DFT results

Compound & Case & Theory & Remark & Isotropic Nb-93 hyperfine coupling of the atom with the most spin (charge state -2) [MHz] \\
\hline
Nb on Hf's site near the interface of amorphous HfO2 on amorphous SiO2 & 0.2 Å into the amorphous HfO2 from interface 2, at a site bonded to 7 O & HSE06 hybrid DFT & one site in one model; this method missed its lab check & -411.8 \\